BaAl2Se4 [Ama2] by PBEsol => formation energy -1.20 eV/atom
ZnGa6SiN8 [P-42m] by r2SCAN => calculated lowest direct bandgap 2.130 eV
BaAgP [P63/mmc] by optB88-vdW => calculated electronic band gap 0.16 eV
GdGa3O6 [R3], -1.2% uniaxial strain along [0001] by r2SCAN (remark: without LO-TO splitting) => highest Γ-point phonon frequency 701 cm^-1
Sc3Cu2Al [P4/mmm] by PET-OMAD-S (machine-learned potential) => average volume per atom 17.3 Å3/atom
Pt3Cu2 [P-3m1] by AM05 (remark: doubtful: it includes the strain energy of another functional's geometry) => formation energy -0.10 eV/atom
In5AlN6 [Cmmm] by PET-OMat-S (machine-learned potential) => formation energy 0.10 eV/atom
ordered Hf0.75Zr0.25 [Pmm2] by TPSS => D(E) averaged from about 0.2 eV below to about 0.2 eV above E_F 0.843 states/eV per atom, Fermi-surface average of v_F 3.343 10⁵ m/s
ZrAuAl [P-6m2] by PET-OMAD-S (machine-learned potential) => C44 72.44 GPa, maximum phonon frequency at Γ (simulation cell) 332.3 cm^-1, Poisson's ratio from the Hill-averaged bulk and shear moduli 0.297, longitudinal sound speed in the polycrystalline material 4.596 km/s, polycrystalline shear wave velocity 2.470 km/s, Debye temperature Θ_D from the average sound velocity 312.0 K
wurtzite BAs [P63mc] by PBEsol => maximum phonon frequency at Γ (simulation cell) 705.2 cm^-1
MgGeS2 [R-3m] by HSE06 => calculated electronic band gap 1.57 eV
ordered In0.5Ga1.5SSe2 [P1] by PBEsol => polycrystalline shear wave velocity 1.966 km/s, Debye temperature Θ_D from the average sound velocity 223.4 K
CaF2 [Fm-3m] by HSE06 (remark: doubtful: it includes the strain energy of another functional's geometry) => formation energy -4.08 eV/atom [measured: formation enthalpy -1219.6 kJ/mol (fluorite, 298.15 K)]
MoPd5 [P-62m] by PET-OMAD-S (machine-learned potential) => formation energy -0.10 eV/atom
ZnSiN2 [R3m] by PBEsol => harmonic mean of the directional hole effective masses 0.563 m_0, polycrystalline shear modulus in the Voigt-Reuss-Hill approximation 93.26 GPa, polycrystalline Young's modulus (Hill) 239.6 GPa, C11 336.3 GPa, C12 121.8 GPa
WPt5 [P-62m], +3% uniaxial strain along [1-100] by OFR2 => D(E) averaged from about 0.2 eV below to about 0.2 eV above E_F 1.063 states/eV per atom, strain energy per atom 9.881 meV per atom, applied uniaxial stress (σ > 0 for tension) 6.503 GPa